Simulation summary

formula	space group	theory	result	observed
Dy$_2$Cr$_2$C$_3$	No. 12	r²SCAN	density 8.24 g/cm³; energy above competing phases -25 meV/atom; states at Fermi level 0.41 per eV per atom	-
BiMnO(AsO$_4$)	No. 2	r2SCAN+U	density 6.25 g/cm³; energy above competing phases -29 meV/atom	-
BaMn$_2$CmO$_6$	No. 123	r2SCAN+U	density 8.33 g/cm³; energy above competing phases 32 meV/atom; states at Fermi level 0.09 per eV per atom	-
Fe$_3$Ni$_4$H	No. 139	r²SCAN	density 8.42 g/cm³; energy above competing phases 46 meV/atom; cohesive energy 4.42 eV/atom; states at Fermi level 0.45 per eV per atom	-
AgAuO$_2$	No. 14	r²SCAN	density 9.67 g/cm³; energy above competing phases -45 meV/atom; cohesive energy 3.22 eV/atom	-
NdZrH$_4$	No. 123	r²SCAN	density 5.94 g/cm³; energy above competing phases 29 meV/atom; states at Fermi level 0.18 per eV per atom	-
K$_2$CdGeS$_4$	No. 121	r2SCAN+rVV10	density 3.40 g/cm³; energy above competing phases -5 meV/atom; cohesive energy 3.48 eV/atom	-
SrBi$_2$O$_4$	No. 12	r2SCAN+rVV10	density 7.61 g/cm³; energy above competing phases -24 meV/atom; cohesive energy 4.54 eV/atom	density = 7.392 g/cm³ (from XRD lattice parameters)
Sc$_4$BSe$_3$	No. 166	r²SCAN	density 4.61 g/cm³; energy above competing phases 140 meV/atom; cohesive energy 5.19 eV/atom; states at Fermi level 0.55 per eV per atom	-
ThRh$_3$C	No. 221	r²SCAN	density 12.00 g/cm³; cohesive energy 6.40 eV/atom; states at Fermi level 1.075 per eV per atom	-
Sc2Zn	I4/mmm	vdW-DF3-opt2	density 4.23 g/cm³; energy above competing phases 55 meV/atom; states at Fermi level 1.57 per eV per atom	-
La$_4$Zn$_2$O	No. 139	r²SCAN	density 6.18 g/cm³; energy above competing phases 40 meV/atom; cohesive energy 4.11 eV/atom; states at Fermi level 0.40 per eV per atom	-